First-principles data

α-cristobalite SiO2(101) surface with a single-silanol density of 4.9 nm⁻², reaction O-Hf(NEtMe)3* + AcOH → O-Hf(NEtMe)2(OAc)* + HNEtMe (co-reactant's ligand exchange; following O-H* + Hf(NEtMe)4 → O-Hf(NEtMe)3* + HNEtMe; the grafted Hf is bonded to one O and one OH of the surface), surface supercell of 1.63 nm² / r²SCAN+rVV10 / zero-point vibrational energy (ZPVE) correction to the adsorption energy of the reactant before it reacts 0.03 eV
Si(100)(2×1)-H, one H atop each dimer atom, etch step (*Ge)(*Si)(*SiH)SiH + HCl(g) → (*Ge)(*SiH)SiHCl + *SiH (HCl breaking the Si-Si back bond; Ge in place of one of the site's Si neighbours), cell area 1.18 nm² / r²SCAN+rVV10 / ΔZPE_ads (before reaction) 0.03 eV
bare amorphous HfO2, ligand transfer O* + Hhfac → O-H* + hfac*, which hands hfac to a top Hf atom (originally bonded to 5 O), 1.19 nm² cell / r²SCAN+rVV10 (remark: one patch of a glass that a learned potential made) / ΔZPE_ads (before reaction) -0.03 eV / ZPVE correction to ΔE_rxn (product relative to separated reactants) -0.01 eV